* tetragonal carbon dioxide [P4$_{2}$/mnm], initial structure: P41212: HSE06+D3 ΔE relative to P42/mnm -0.17 meV/atom